compound & symmetry & system & theory & result & experimental value \\
\hline
InPt3Sn5 & Imm2 & (010) face & r2SCAN+rVV10 & work function 4.70 eV & - \\
K3O4Pt & P4/mmm & - & r2SCAN meta-GGA & mass of O2 liberated in step 1 per unit mass of starting material 2.1 % & - \\
Ni6O5(O2) & P-3m1 & - & r2SCAN+U & max. atomic moment 1.66 μB; saturation magnetization 0.00 T; energy change from FM to the most stable non-FM ordering -92.8 meV per magnetic atom & - \\
GaAl4P5 & P21 & - & r2SCAN meta-GGA & enthalpy of formation -0.69 eV atom⁻¹ & - \\
C2GaTa3 & P63/mmc & - & r2SCAN meta-GGA & modulus of rigidity (G) 160 GPa; elastic modulus (E) 394 GPa & - \\
Hf2N2Te & P-3m1 & - & r2SCAN meta-GGA & compression modulus 150 GPa & - \\
ZrPd6Zn & P4/mmm & - & r2SCAN meta-GGA & net magnetic moment μ 0.00 μB per atom & - \\
Al2Te3 & Cmc21 & (100) surface & r2SCAN meta-GGA & E_surf 0.22 J/m² & - \\
Ba2TiO4 & I4/mmm & - & HSE06 hybrid DFT & enthalpy of formation -3.09 eV atom⁻¹ & Ba2TiO4 (P21/c): formation enthalpy -538 kcal/mol, or -3.333 eV/atom (298 K) \\
Ti2Mo2Tc2Al & R-3m & (02-27) surface & r2SCAN meta-GGA & E_surf 2.62 J/m² & - \\
Cu4Mo3Nb4Se14 & R-3 & - & r2SCAN+rVV10 & enthalpy of formation -0.70 eV atom⁻¹ & - \\
Ti7C4Bi3 & Immm & - & DFT (PBEsol) & crystal density 7.60 g/cc; decomposition energy (negative if stable) 23 meV atom⁻¹; N(EF) 0.62 per eV per atom & - \\
AlLaO12Ti3Zn3 & R-3 & - & evGW0 & calculated electronic band gap 4.69 eV & - \\
aluminum arsenate (AlAsO4) & Cmmm & - & r2SCAN+rVV10 & net magnetic moment μ 0.00 μB per atom & - \\
Nb4AlC2 & Cmcm & - & HSE06 hybrid DFT & calculated electronic band gap 0.00 eV & - \\
AsRu6Ta6Te23 & Cm & - & r2SCAN meta-GGA & enthalpy of formation -0.40 eV atom⁻¹ & - \\
Li3Ag5Cd8In8S24 & P2 & - & r2SCAN meta-GGA & modulus of rigidity (G) 16 GPa; elastic modulus (E) 43 GPa & - \\
CdMnTe2 & P-4m2 & - & r2SCAN+rVV10 & enthalpy of formation -0.53 eV atom⁻¹ & - \\
Ba6Ge14O54Si9Te & P3 & - & r2SCAN meta-GGA & cell volume per atom 13.8 Å³/atom & - \\
Ga2GdIn8RbTe12 & C2 & - & r2SCAN+rVV10 & crystal density 5.97 g/cc; decomposition energy (negative if stable) 99 meV atom⁻¹; atomisation energy per atom 3.12 eV atom⁻¹ & - \\
Be18ScHf17NbTe18 & Pmm2 & - & r2SCAN meta-GGA & compression modulus 52 GPa & - \\
Cs2Rb4CaV2O8Te & P-3m1 & - & r2SCAN meta-GGA & crystal density 3.38 g/cc; decomposition energy (negative if stable) -6 meV atom⁻¹; atomisation energy per atom 4.63 eV atom⁻¹ & - \\
Cr2Si & Fddd & - & revTPSS & crystal density 6.37 g/cc; N(EF) 0.76 per eV per atom & - \\
O12Si5Ti & P2 & - & r2SCAN meta-GGA & crystal density 2.60 g/cc; decomposition energy (negative if stable) 29 meV atom⁻¹; atomisation energy per atom 6.49 eV atom⁻¹ & - \\